DFT results

CoNiCu2Al6 [P3m1]
functional: PET-OMat-S (machine-learned potential)
remark: without LO-TO splitting
highest Γ-point phonon frequency: 364 cm⁻¹

NbSiC₂ [R3m, No. 160]
functional: DFT-PBEsol
remark: without LO-TO splitting
highest Γ-point phonon frequency: 699 cm⁻¹

ZrPI [P3m1, No. 156]
functional: r2SCAN+rVV10
remark: without LO-TO splitting
highest Γ-point phonon frequency: 318 cm⁻¹

ordered Ga₀.₈Al₀.₂As₀.₈Sb₀.₂ [Imm2, No. 44]
functional: DFT-PBE
remark: without LO-TO splitting
highest Γ-point phonon frequency: 355 cm⁻¹

TiNbRu₂ [P4/mmm, No. 123]
functional: MACE-MPA-0 (machine-learned potential)
remark: without LO-TO splitting
highest Γ-point phonon frequency: 279 cm⁻¹

YTaO4 [P21/c]
functional: MACE-MPA-0+D3(BJ) (machine-learned potential)
remark: without LO-TO splitting
highest Γ-point phonon frequency: 846 cm⁻¹
measured: YTaO4 (M fergusonite (monoclinic)): highest zone-centre phonon = 825 cm⁻¹ (Raman-active modes only, Raman spectroscopy)

Bi₂PCl₂I [Pmn2₁, No. 31]
functional: SevenNet-l3i5+D3(BJ) (machine-learned potential)
remark: without LO-TO splitting
highest Γ-point phonon frequency: 299 cm⁻¹

GeSi4C [Cm]
functional: PET-MAD-S 1.6 (machine-learned potential)
remark: without LO-TO splitting
highest Γ-point phonon frequency: 724 cm⁻¹

K₄PtPd [R-3m, No. 166]
functional: DFT-PBEsol
remark: without LO-TO splitting
highest Γ-point phonon frequency: 120 cm⁻¹

Mo₃Se₅Te [Cm, No. 8]
functional: PET-OMAD-S+D3(BJ) (machine-learned potential)
remark: without LO-TO splitting
highest Γ-point phonon frequency: 345 cm⁻¹

Si₃Ge₂Sn [Imm2, No. 44]
functional: PET-MAD-S 1.6 (machine-learned potential)
remark: without LO-TO splitting
highest Γ-point phonon frequency: 462 cm⁻¹

YSc₄N₅ [C2/m, No. 12]
functional: DFT-PBEsol
remark: without LO-TO splitting
highest Γ-point phonon frequency: 614 cm⁻¹

Nb₂W₂Mo [C2/m, No. 12]
functional: PET-MAD-S 1.6 (machine-learned potential)
remark: without LO-TO splitting
highest Γ-point phonon frequency: 206 cm⁻¹

Al₂NP [R3m, No. 160]
functional: DFT-PBEsol
remark: without LO-TO splitting
highest Γ-point phonon frequency: 639 cm⁻¹

CaYAgGe [C2/m]
functional: MACE-MPA-0 (machine-learned potential)
remark: without LO-TO splitting
highest Γ-point phonon frequency: 185 cm⁻¹

InCu₃O₂ [P2, No. 3]
functional: MACE-MPA-0 (machine-learned potential)
remark: without LO-TO splitting
highest Γ-point phonon frequency: 619 cm⁻¹

LuNbS₆ [Pm, No. 6]
functional: SevenNet-l3i5+D3(BJ) (machine-learned potential)
remark: without LO-TO splitting
highest Γ-point phonon frequency: 515 cm⁻¹

W₂MoSi₆ [C222, No. 21]
functional: SevenNet-l3i5 (machine-learned potential)
remark: without LO-TO splitting
highest Γ-point phonon frequency: 350 cm⁻¹

Ta2WCN2 [Amm2]
functional: DFT-PBE
remark: without LO-TO splitting
highest Γ-point phonon frequency: 739 cm⁻¹

Te₈S [C2, No. 5]
functional: DFT-PBEsol
remark: without LO-TO splitting
highest Γ-point phonon frequency: 230 cm⁻¹

NaCoOTe [R3m]
functional: SevenNet-l3i5 (machine-learned potential)
remark: without LO-TO splitting
highest Γ-point phonon frequency: 338 cm⁻¹

NbMn [R-3m, No. 166]
functional: DFT-PBE
remark: without LO-TO splitting
highest Γ-point phonon frequency: 233 cm⁻¹

CdSnP₂ [P3m1, No. 156]
functional: DFT-PBEsol
remark: without LO-TO splitting
highest Γ-point phonon frequency: 326 cm⁻¹

MoFeAl [I4mm, No. 107]
functional: DFT-PBEsol
remark: without LO-TO splitting
highest Γ-point phonon frequency: 366 cm⁻¹